DFT results

* CsTh2Te2S (P-3m1), (0001) surface: r2SCAN surface formation energy 0.3 J/m^2
* TiInB (P-6m2): PBEsol density 6.60 g/cm3, energy above the convex hull of competing phases 56 meV per atom, density of states at the Fermi energy 0.52 per eV per atom
* Tm2Rh3Ge5 (C2/c), (010) surface plane: r2SCAN surface formation energy 1.2 J/m^2
* AcMo6S8 (R-3): r2SCAN B_0 85 GPa